We ran RPBE on rescaled r2SCAN geometries on migration of the chlorine interstitial in B2Ta in P6/mmm (remark: not checked against measurements; the real crystal is probably full of vacancies, unlike this ideal one; the small cell strains the interstitial, raising its energy; the small cell strains the saddle, raising its energy) and found that its E_m in the (001) plane (w/o ZPE) is 0.84 eV and its migration energy E_m within the (001) plane including r2SCAN ZPE is 0.82 eV.
When migration of the boron interstitial in Al3Ru2 in I4/mmm is calculated with r2SCAN (remark: not checked against measurements), the E_m in the (001) plane (w/o ZPE) is 1.83 eV and the E_m in the (001) plane (incl. ZPE) is 1.79 eV.